Computed values

compound	symmetry	system	functional	result
AlGa2Sr2	C2/m	Cu_Ga defect (9-fold site), 1 out of 12	HSE06	density of states within about 0.4 eV of the Fermi level 0.393 states/eV per atom
NbZrHfN3	P-6m2	-	MS1	density of states within about 0.4 eV of the Fermi level 0.233 states/eV per atom
PtTe2	P-3m1	-	HSE06	density of states within about 0.4 eV of the Fermi level 0.298 states/eV per atom
PtPd2Ni5Si4	Pm	Ga substituting for Si (next to 5 Ni, 2 Pd and 2 Pt), 1 in 8	optB86b-vdW	density of states within about 0.4 eV of the Fermi level 0.292 states/eV per atom
Sr2P	Fd-3m	-	MS-PBEl	density of states within about 0.4 eV of the Fermi level 0.405 states/eV per atom
Hf2Co2Pt2ZnAl	P-4m2	Li substituting for Zn, 1 in 4	r2SCAN	density of states within about 0.4 eV of the Fermi level 0.250 states/eV per atom; spin polarisation near the Fermi level 86.26 %; net spin moment of the cell 11 μB; largest spin moment on one atom 1.497 μB
AlZr3C2 MAX phase	-	P_C defect, 1 out of 12	HSE06	density of states within about 0.4 eV of the Fermi level 0.224 states/eV per atom
Sc3S4	Cmmm	-	HSE06	density of states within about 0.4 eV of the Fermi level 0.221 states/eV per atom